According to DFT (PBEsol), Na₅InSe₂S₂ (P2₁) (ε_[001] = +0.5%, uniaxial) has a lattice constant a of 6.806 Å, a lattice constant b of 9.070 Å, a lattice constant c of 7.937 Å, a density of 3.063 g/cm³, a mean distance to the nearest neighbour of 2.662 Å and a shortest distance from Na to its first shell of neighbours of 2.716 Å.